Simulation summary

Formula & System & Functional & Remark & ⁶⁷Zn NQCC (C_Q) [MHz] \\
\hline
amorphous InGaZnO4 & Zn atom (bonded to 4 O; 2.50 Å from the defect) at interstitial H (charge +1; as a hydroxyl; nearest metals In at 2.5 Å, Ga at 2.5 Å, Zn at 2.5 Å, In at 2.5 Å and In at 3.0 Å) & HSE06 on r2SCAN geometries & such values missed their lab check; a learned potential made the glass; the sign means little, as η is near 1 & -24.6 \\